We ran hybrid DFT (HSE06) on w-AlN:Nd with Nd at 33.3% of cation sites (σ = 0, single SQS configuration, Al$_{32}$Nd$_{16}$N$_{48}$) and found that its c-axis longitudinal speed of sound under open-circuit conditions is 7.03 km/s. When wurtzite AlN with Sc on 25% of the cation sites ((0001) film at 0% biaxial strain, one quasi-random Al36Sc12N48 cell) is calculated with DFT-PBEsol (remark: not checked against measurements), the c-axis longitudinal speed of sound under open-circuit conditions is 9.02 km/s. We ran r2SCAN+rVV10 on wurtzite Al0.67Sc0.33N with B on 8.33% of the cation sites ((0001) film at -2% biaxial strain, one quasi-random Al28Sc16B4N48 cell) (remark: not checked against measurements) and found that its c-axis longitudinal speed of sound under open-circuit conditions is 8.54 km/s. When wurtzite AlN with In on 25% of the cation sites, with the dopants filling whole columns along c (stress-free, Al36In12N48 cell) is calculated with DFT (r2SCAN), the c-axis longitudinal speed of sound under open-circuit conditions is 8.95 km/s. When Ca and Ti co-doped wurtzite GaN (16.7% and 16.7% of cation sites, respectively) ((0001) growth plane, -2% biaxial strain, disorder represented by a single quasi-random Ga$_{32}$Ca$_8$Ti$_8$N$_{48}$ supercell) is calculated with DFT-PBEsol (remark: not checked against measurements), the c-axis longitudinal speed of sound under open-circuit conditions is 7.20 km/s. When wurtzite Al0.67Sc0.33N with Lu on 2.08% of the cation sites (stress-free, one quasi-random Al31Sc16LuN48 cell) is calculated with hybrid DFT (HSE06), the c-axis longitudinal speed of sound under open-circuit conditions is 8.52 km/s. When w-ZnO:Cd with Cd at 25% of cation sites ((0001) growth plane, -2% biaxial strain, disorder represented by a single quasi-random Zn$_{36}$Cd$_{12}$O$_{48}$ supercell) is calculated with DFT (r2SCAN) (remark: not checked against measurements), the c-axis longitudinal speed of sound under open-circuit conditions is 6.19 km/s. When Sr and Ti co-doped wurtzite AlN (12.5% and 12.5% of cation sites, respectively) (σ = 0, single SQS configuration, Al$_{36}$Sr$_6$Ti$_6$N$_{48}$) is calculated with DFT (r2SCAN), the c-axis longitudinal speed of sound under open-circuit conditions is 8.97 km/s.